Simulation summary

| Crystal | Space group | System | Theory | Remark | Result |
|---|---|---|---|---|---|
| InGaZnO4 | P2/m | P at the O position, Ga and Zn arranged in rows, -1 charge state, oxygen site surrounded by 1 Zn at 1.98 Å and 3 In at 2.15–2.17 Å | r²SCAN | such values missed their lab check | O 1s core-electron binding energy shift ΔCEBE referenced to defect-free bulk (initial-state model, mean of 2 atoms at a distance of 5.3 Å from the defect centre) -0.47 eV |
| NH2-covered SiO2(101) in the α-cristobalite phase with an areal density of 4.9 NH2/nm² | - | butanethiol adsorbed, in-plane cell area 1.63 nm² | transition-state theory on HSE06-D3(BJ)//r²SCAN+rVV10 | not checked against measurements; the slab has a lower form; the surface is metastable, as it has a lower form | Arrhenius desorption activation energy of the intact molecule at 250 °C 0.61 eV; log10 of the rate coefficient for molecular desorption in s⁻¹ at 150 °C 9.8; log10 of the rate coefficient for molecular desorption in s⁻¹ at 250 °C 11.2; log10 of the rate coefficient for molecular desorption in s⁻¹ at 350 °C 12.1; log10 of the rate coefficient for molecular desorption in s⁻¹ at 450 °C 12.8 |